An ordered monolayer of the carboxylic acid C7H6O2 (R-COOH → RCOO* + ½ H2, R = phenyl) on unpassivated θ-TaN(0001), Ta-terminated (grafting density 4.48 molecules/nm², 2 per simulation cell) was studied in rev-vdW-DF2 (remark: a carboxylate has bent over, and binds through its carbon too; a packing with broken molecules is lower, so the layer may not last), where its average number of bonds anchoring the adsorbate to the surface equals 8 per molecule, its avg. bond length, adsorbate C to substrate Ta equals 2.41 Å and its avg. bond length, adsorbate O to substrate Ta equals 2.29 Å.